At the r²SCAN level, MAX-phase Nb2GeC shows a C 2p orbital occupancy per atom of 3.2 and a band center ε_2p − E_F of occupied C states of -4.64 eV.

According to r²SCAN+U, BaSr2Cu3O6 [P4/mmm] has a Ba 5p orbital occupancy per atom of 5.9, a band center ε_5p − E_F of occupied Ba states of -10.88 eV, a Cu 3d orbital occupancy per atom of 9.3, a band center ε_3d − E_F of occupied Cu states of -3.27 eV, an O 2p orbital occupancy per atom of 5.2 and a band center ε_2p − E_F of occupied O states of -2.20 eV.

At the r²SCAN level, Mg6ZnGa2 [C2/m, No. 12] shows a Zn 3d orbital occupancy per atom of 10, a band center ε_3d − E_F of occupied Zn states of -7.56 eV, a Ga 4s orbital occupancy per atom of 1.7, a band center ε_4s − E_F of occupied Ga states of -6.24 eV, a Ga 4p orbital occupancy per atom of 3.6 and a band center ε_4p − E_F of occupied Ga states of -2.75 eV.

At the r²SCAN level, LaRhSi2 [Pnma] shows a Si 3p orbital occupancy per atom of 2.7 and a band center ε_3p − E_F of occupied Si states of -3.43 eV.

According to r²SCAN, Na2Mn2VSe6 [C2/m, No. 12] has a Mn 3d orbital occupancy per atom of 5.3, a band center ε_3d − E_F of occupied Mn states of -3.61 eV, a V 3d orbital occupancy per atom of 3.7, a band center ε_3d − E_F of occupied V states of -1.54 eV, a Se 4p orbital occupancy per atom of 4.8 and a band center ε_4p − E_F of occupied Se states of -2.95 eV.

At the r²SCAN level, CuZn2AsO6 [C2/c, No. 15] shows a Cu 3d orbital occupancy per atom of 9.0, an occupied Cu 3d band center relative to the valence band maximum of -2.82 eV, a Zn 3d orbital occupancy per atom of 9.9, an occupied Zn 3d band center relative to the valence band maximum of -4.82 eV, an As 4s orbital occupancy per atom of 0.6 and an occupied As 4s band center relative to the valence band maximum of -10.04 eV.

At the r²SCAN level, Eu2NiRhIn4 [Amm2, No. 38] shows a Rh 4d orbital occupancy per atom of 8.5, a band center ε_4d − E_F of occupied Rh states of -2.13 eV, an In 5s orbital occupancy per atom of 1.0, a band center ε_5s − E_F of occupied In states of -5.90 eV, an In 5p orbital occupancy per atom of 2.0 and a band center ε_5p − E_F of occupied In states of -2.70 eV.

According to r²SCAN+rVV10, Cs2KGaAs2 [Ibam, No. 72] has a Cs 5p orbital occupancy per atom of 5.9, an occupied Cs 5p band center relative to the valence band maximum of -9.65 eV, a K 3p orbital occupancy per atom of 6.0, an occupied K 3p band center relative to the valence band maximum of -14.76 eV, a Ga 4s orbital occupancy per atom of 1.1 and an occupied Ga 4s band center relative to the valence band maximum of -6.05 eV.

At the r²SCAN level, HfTi2Ni4As4 [Pm, No. 6] shows an As 4s orbital occupancy per atom of 1.6, a band center ε_4s − E_F of occupied As states of -12.39 eV, an As 4p orbital occupancy per atom of 3.9 and a band center ε_4p − E_F of occupied As states of -4.59 eV.

At the r²SCAN level, MoFeNi2 [I4/mmm, No. 139] shows a Mo 4d orbital occupancy per atom of 5.5, a band center ε_4d − E_F of occupied Mo states of -3.30 eV, a Fe 3d orbital occupancy per atom of 6.6, a band center ε_3d − E_F of occupied Fe states of -3.16 eV, a Ni 3d orbital occupancy per atom of 8.8 and a band center ε_3d − E_F of occupied Ni states of -2.48 eV.

At the r²SCAN level, MgTiCu2 [P4/mmm] shows a Ti 3d orbital occupancy per atom of 3.1, a band center ε_3d − E_F of occupied Ti states of -1.83 eV, a Cu 3d orbital occupancy per atom of 9.7 and a band center ε_3d − E_F of occupied Cu states of -3.43 eV.

At the r²SCAN level, AgIrO3 [P-1, No. 2] shows an Ag 4d orbital occupancy per atom of 9.8, a band center ε_4d − E_F of occupied Ag states of -2.86 eV, an Ir 5d orbital occupancy per atom of 6.5, a band center ε_5d − E_F of occupied Ir states of -4.25 eV, an O 2p orbital occupancy per atom of 4.9 and a band center ε_2p − E_F of occupied O states of -4.76 eV.